First-principles data

thallium selenide (Tl2Se5) in No. 12, (010) slab, film 12.3 angstroms in thickness; BEEF-vdW (remark: doubtful: it includes the strain energy of another functional's geometry); surface energy σ: 0.18 J m-2
Co3PtCu3 in R3m, (11-20) surface, 6.4 Å film; vdW-DF2 (remark: doubtful: it includes the strain energy of another functional's geometry); surface energy σ: 1.20 J m-2
AgCu6 intermetallic in No. 71, (110) slab, film 6.3 angstroms in thickness; EAM (force field); surface energy σ: 1.36 J m-2
BSi2As(110) in No. 122, film 5.4 angstroms in thickness; PBEsol+D3(BJ) (remark: doubtful: it includes the strain energy of another functional's geometry); surface energy σ: 2.00 J m-2
Hf6AuAs2 in P-62m, (10-10) surface, 6.4 Å film; MACE-MPA-0 (machine-learned potential); surface energy σ: 1.42 J m-2
La6In2Al in P-62m, (10-10) surface, 7.3 Å film; PBEsol; surface energy σ: 0.95 J m-2
CrFeSb4 in P2/m, (110) surface, 8.3 Å film; PBEsol; surface energy σ: 0.98 J m-2
MgPt5Al2 intermetallic in No. 139, (100) slab, film 6.0 angstroms in thickness; MACE-MPA-0 (machine-learned potential); surface energy σ: 1.55 J m-2
Ni3Al intermetallic in No. 59, (001) slab, film 8.6 angstroms in thickness; SCAN+rVV10 (remark: doubtful: it includes the strain energy of another functional's geometry); surface energy σ: 2.41 J m-2
Fe5PtPdNi3 in Amm2, (010) surface, 5.4 Å film; r2SCAN (remark: doubtful: it includes the strain energy of another functional's geometry); surface energy σ: 2.32 J m-2
Ti2TaMo6 intermetallic in No. 12, (001) slab, film 8.2 angstroms in thickness; vdW-DF2 (remark: doubtful: it includes the strain energy of another functional's geometry); surface energy σ: 2.35 J m-2
Sc2S2Te(010) in No. 71, film 10.1 angstroms in thickness; MACE-MPA-0 (machine-learned potential); surface energy σ: 0.29 J m-2
IrRh4Al5 intermetallic in No. 123, (101) slab, film 11.7 angstroms in thickness; r2SCAN; surface energy σ: 2.77 J m-2
Pd6Ge2Sb(10-10) in No. 189, film 18.5 angstroms in thickness; HSE06 (remark: doubtful: it includes the strain energy of another functional's geometry); surface energy σ: 1.28 J m-2
GeSi6C(11-20) in No. 160, film 5.5 angstroms in thickness; r²SCAN+SOC; surface energy σ: 1.27 J m-2
Sr4Sn2Bi5 intermetallic in No. 10, (001) slab, film 9.9 angstroms in thickness; PBEsol; surface energy σ: 0.50 J m-2